Crystal & System & Functional & Remark & min(a_pc, b_pc, c_pc) [Å] & Intermediate-length cell edge in the pseudocubic setting [Å] & Longest edge of the pseudocubic cell [Å] \\
\hline
monoclinic (P21/c) Hf0.5Zr0.5O2 with Be on 3.12% of the cation sites and compensating vacancies on 1.56% of the O sites & stress-free, one quasi-random Zr16Hf15BeO63 cell & DFT-PBEsol & not checked against measurements & 5.106 & 5.185 & 5.290 \\
antipolar Pbca phase of Hf0.5Zr0.5O2 with Y substituted on 12.5% of the cation sites and 3.12% of the O sites vacant for charge compensation & fully relaxed, single Hf14Zr14Y4O62 SQS & DFT (LDA) & - & 5.029 & 5.078 & 5.183 \\
monoclinic P21/c Hf0.5Zr0.5O2 co-doped with Ga (6.25%) and Ta (6.25%) on the cation sublattice & fully relaxed, single Hf14Zr14Ga2Ta2O64 SQS & DFT-r2SCAN & not checked against measurements & 5.112 & 5.157 & 5.319 \\
tetragonal (P42/nmc) Hf0.5Zr0.5O2 with Ti on 12.5% of the cation sites & clamped to the polar phase's (111) plane at 0% biaxial strain, in its own lowest orientation, one quasi-random Hf14Zr14Ti4O64 cell & r2SCAN+rVV10 & not checked against measurements; the tetragonal cell is distorted, and is tetragonal only on average & 5.040 & 5.041 & 5.254 \\
polar orthorhombic (Pca21) ZrO2 with Sc on 6.25% of the cation sites and compensating vacancies on 1.56% of the O sites & clamped to the polar phase's (111) plane at +3% biaxial strain, in its own lowest orientation, one quasi-random Zr30Sc2O63 cell & DFT-r2SCAN & not checked against measurements; the best-oriented polar phase is strongly distorted & 5.134 & 5.150 & 5.340 \\
monoclinic (P21/c) ZrO2 with Ce on 12.5% of the cation sites & clamped to the polar phase's (001) plane at -2% biaxial strain, in its own lowest orientation, one quasi-random Zr28Ce4O64 cell & r2SCAN+rVV10 & not checked against measurements; the monoclinic phase is strongly distorted & 5.010 & 5.200 & 5.455 \\
antipolar orthorhombic (Pbca) Hf0.5Zr0.5O2 with Cd on 6.25% of the cation sites and compensating vacancies on 3.12% of the O sites & stress-free, one quasi-random Hf15Zr15Cd2O62 cell & DFT-PBEsol & not checked against measurements & 5.001 & 5.094 & 5.244 \\
P42/nmc tetragonal Hf0.75Zr0.25O2, Ba on 3.12% of cation sites, compensating O vacancies on 1.56% of O sites & fully relaxed, single Hf23Zr8BaO63 SQS & DFT-r2SCAN & not checked against measurements; the tetragonal cell is distorted, and is tetragonal only on average & 5.105 & 5.129 & 5.149 \\
non-polar orthorhombic Hf0.5Zr0.5O2 (space group Pbcn) & ε_xx = ε_yy = -1% referred to the polar phase's (001) plane, this phase's own lowest-energy orientation, one SQS realization, Hf16Zr16O64 & DFT-r2SCAN & not checked against measurements & 5.000 & 5.214 & 5.694 \\
polar orthorhombic (Pca21) Hf0.5Zr0.5O2 with La on 6.25% of the cation sites and compensating vacancies on 1.56% of the O sites & ε_xx = ε_yy = +1% referred to the polar phase's (111) plane, this phase's own lowest-energy orientation, one SQS realization, Hf15Zr15La2O63 & r2SCAN+rVV10 & not checked against measurements & 5.088 & 5.127 & 5.300 \\
antipolar orthorhombic (Pbca) ZrO2 with Y on 6.25% of the cation sites and compensating vacancies on 1.56% of the O sites & clamped to the polar phase's (111) plane at -3% biaxial strain, in its own lowest orientation, one quasi-random Zr30Y2O63 cell & DFT-PBEsol & not checked against measurements & 4.988 & 5.049 & 5.200 \\
P42/nmc tetragonal HfO2, Sr on 9.38% of cation sites, compensating O vacancies on 4.69% of O sites & fully relaxed, single Hf29Sr3O61 SQS & DFT-PBEsol & not checked against measurements; the tetragonal cell is distorted, and is tetragonal only on average & 5.097 & 5.122 & 5.150 \\
m-phase HfO2 with P21/c symmetry & epitaxial constraint: polar phase (111), biaxial strain -1%, orientation chosen by lowest energy for this phase & DFT (LDA) & not checked against measurements; the monoclinic phase is strongly distorted & 4.995 & 5.110 & 5.312 \\
tetragonal (P42/nmc) Hf0.5Zr0.5O2 with Sn on 18.8% of the cation sites & stress-free, one quasi-random Hf13Zr13Sn6O64 cell & DFT-HSE06 & not checked against measurements; the tetragonal cell is distorted, and is tetragonal only on average & 5.063 & 5.091 & 5.329 \\
P42/nmc HfO2 containing 6.25 cation% La, 6.25 cation% Gd and compensating vacancies on 3.12% of O sites & fully relaxed, single Hf28La2Gd2O62 SQS & DFT-PBEsol & not checked against measurements; the tetragonal cell is distorted, and is tetragonal only on average & 5.108 & 5.112 & 5.177 \\
antipolar Pbca phase of Hf0.5Zr0.5O2 with Ga substituted on 6.25% of the cation sites and 1.56% of the O sites vacant for charge compensation & ε_xx = ε_yy = -1% referred to the polar phase's (001) plane, this phase's own lowest-energy orientation, one SQS realization, Hf15Zr15Ga2O63 & r2SCAN+rVV10 & not checked against measurements & 4.977 & 5.085 & 5.191 \\
P42/nmc tetragonal HfO2, Pb on 9.38% of cation sites, compensating O vacancies on 4.69% of O sites & fully relaxed, single Hf29Pb3O61 SQS & DFT (LDA) & not checked against measurements; the tetragonal cell is distorted, and is tetragonal only on average & 5.055 & 5.057 & 5.108 \\
P21/c monoclinic phase of Hf0.5Zr0.5O2 with Ca dopants at 3.12% of cation sites and charge-neutralizing O vacancies at 1.56% of sites & ε_xx = ε_yy = +2% referred to the polar phase's (111) plane, this phase's own lowest-energy orientation, one SQS realization, Zr16Hf15CaO63 & r2SCAN+rVV10 & not checked against measurements & 4.964 & 5.125 & 5.327 \\
monoclinic (P21/c) Hf0.5Zr0.5O2 with Ge on 25% of the cation sites & stress-free, one quasi-random Hf12Zr12Ge8O64 cell & DFT-r2SCAN & not checked against measurements; the monoclinic phase is strongly distorted & 5.016 & 5.031 & 5.384 \\
P21/c monoclinic phase of Hf0.5Zr0.5O2 with Ba dopants at 3.12% of cation sites and charge-neutralizing O vacancies at 1.56% of sites & ε_xx = ε_yy = +2% referred to the polar phase's (001) plane, this phase's own lowest-energy orientation, one SQS realization, Zr16Hf15BaO63 & DFT-PBEsol & not checked against measurements & 5.138 & 5.145 & 5.368 \\
monoclinic (P21/c) Hf0.5Zr0.5O2 with Ba on 6.25% of the cation sites and Ta on 12.5% of the cation sites & stress-free, one quasi-random Hf13Zr13Ta4Ba2O64 cell & DFT-PBEsol & not checked against measurements & 5.165 & 5.205 & 5.314 \\
monoclinic (P21/c) HfO2 with Sc on 6.25% of the cation sites, compensating vacancies on 1.56% of the O sites and uncompensated vacancies on 1.56% of the O sites & stress-free, one quasi-random Hf30Sc2O62 cell & r2SCAN+rVV10 & not checked against measurements & 5.095 & 5.171 & 5.257 \\
monoclinic P21/c HfO2 with uncompensated V_O on 3.12% of the O sites & no applied stress or strain, modeled with a Hf32O62 cell & DFT-r2SCAN & not checked against measurements & 5.109 & 5.178 & 5.286 \\
Si:HfO2, tetragonal P42/nmc, 3.12% cation-site substitution with 3.12% O-site vacancies that are not charge-compensated & fully relaxed, single Hf31SiO62 SQS & DFT (LDA) & not checked against measurements & 4.994 & 4.995 & 5.066 \\